DFT results

Q: What does vdW-DF3-opt1 give for CH4P2O (P-42_1m) (pressurized to 3 GPa)?
A: The electron band mass is 0.99 m0.

Q: What does rVV10 give for C6H8N2O2 (P2_1/c)?
A: The electron band mass is 2.52 m0.

Q: What does HSE06+D3 give for C2H6Hg2O6S2 (C2/c) (pressurized to 6 GPa)?
A: The electron band mass is 0.77 m0.

Q: What does r2SCAN give for SnF4 (C2/c)?
A: The electron band mass is 0.52 m0.

Q: What does PBEsol give for SnPdF6 (R-3m)?
A: The electron band mass is 0.52 m0.

Q: What does HSE06 give for GaLaN2 (P3_121) ([0001] axis strained by -3.6%, remaining dimensions unchanged)?
A: The electron band mass is 1.07 m0.

Q: What does r2SCAN give for InAl2Sb3 (Imm2) (remark: doubtful)?
A: The electron band mass is 0.17 m0.

Q: What does r2SCAN give for Sc2BeSiN4 (I-42m) (with the lattice vectors of BeAl2SiN4)?
A: The electron band mass is 0.44 m0.

Task: estimate the r2SCAN result for RbF5 (I41/amd) (on the lattice of KF5).
Answer: electron band mass 0.42 m0

Task: estimate the SCAN+rVV10 result for CdPb5SeTe5 (P3m1) ((0001) biaxial strain, ε = -1.6%).
Answer: electron band mass 0.18 m0

Task: estimate the r2SCAN+D3(BJ) result for C2Sb2O6S2 (C2/c) (pressurized to 6 GPa).
Answer: electron band mass 0.88 m0

Task: estimate the optB88-vdW result for HgMg2Se2Te (Cm).
Answer: electron band mass 0.14 m0

Task: estimate the PBEsol result for beta-Al2TiO5 (Cmcm) (+2.4% biaxial strain in the (001) plane, other dimensions held).
Answer: electron band mass 2.70 m0

Q: What does HSE06 give for Tl4C2Te5Se (C2)?
A: The electron band mass is 0.61 m0.

Task: estimate the r2SCAN result for Zr2La2O7 (C2/m) ((001) plane strained biaxially by +3%, remaining dimensions unchanged).
Answer: electron band mass 0.55 m0

Q: What does r2SCAN+D3(BJ) give for PtSnZrS6 (P3m1) ((0001) biaxial strain, ε = -0.5%)?
A: The electron band mass is 0.59 m0.

Task: estimate the PBEsol result for AlGa3N3P (R3m) (remark: doubtful: the gap is so narrow that the bands may be inverted).
Answer: electron band mass 0.24 m0

Task: estimate the HSE06+D3(BJ) result for C3H3IO2 (Cmce) (pressurized to 1 GPa).
Answer: electron band mass 1.67 m0

Task: estimate the LDA result for ScTeCl (Pmmn).
Answer: electron band mass 1.85 m0

Task: estimate the r2SCAN result for Ti3HfSi2C6 (P3m1) (+1.6% uniaxial deformation along [11-20]) (remark: doubtful).
Answer: electron band mass 0.79 m0

Task: estimate the rev-vdW-DF2 result for S (P2_1/c) ((010) plane strained biaxially by +2%, remaining dimensions unchanged) (remark: doubtful).
Answer: electron band mass 1.68 m0

Task: estimate the r2SCAN+rVV10 result for Zn2MgCl6 (C2/m) ((001) plane strained biaxially by -2.25%, remaining dimensions unchanged) (remark: doubtful).
Answer: electron band mass 0.79 m0

Q: What does LDA give for InS (P63/mmc) (at 4 GPa)?
A: The electron band mass is 0.13 m0.
Experimentally, InS (orthorhombic, Pnnm) at ambient pressure has an electron mass of 0.4 m_e.

Q: What does LDA give for Zn2SeO (P-4m2)?
A: The electron band mass is 0.10 m0.